First-principles data

| Crystal | Space group | System | measured | Functional | Remark | Result |
|---|---|---|---|---|---|---|
| ZrIr2Si(0 0 1) surface | Cmcm | 13.8 Å film | - | vdW-DF | doubtful: it includes the strain energy of another functional's geometry | surface energy σ 2.84 J m-2 |
| Mg2Sc2Au2AgZn | P-4m2 | neutral V_Mg, 32-atom cell | - | r2SCAN+SOC | - | density of states within about 0.4 eV of the Fermi energy 0.515 states/eV per atom |
| HfNb5C4 | P-1 | neutral V_C (next to 2 Hf and 4 Nb), 30-atom cell, from the pure elements | - | r2SCAN+SOC | doubtful: it includes the strain energy of another functional's geometry | ΔEf 1.95 eV |
| SnGe3Se3Te | R3m | - | - | HISS+SOC | - | calculated lowest direct band-gap energy E_dir 0.812 eV |
| CoIn4 | R-3m | Cd substituting for In (12-fold site), 1 in 28 | - | r2SCAN+rVV10 | - | density of states within about 0.4 eV of the Fermi energy 0.419 states/eV per atom |
| CdO (cadmium monoxide) | I4/mcm | - | CdO (fcc, Fm-3m): formation enthalpy -258.2 kJ/mol (298 K) | DFT-PBEsol | - | E_f -0.98 eV/atom |
| Pt3AuSb8(0001) surface | R-3 | 3.8 Å film | - | DFT-r2SCAN | - | surface energy σ 0.59 J m-2 |
| ordered Hf0.5Zr0.25Ti0.25N | P3m1 | O_N (next to 6 Hf), 1 in 16 | - | DFT-PBEsol | - | density of states within about 0.4 eV of the Fermi energy 0.294 states/eV per atom |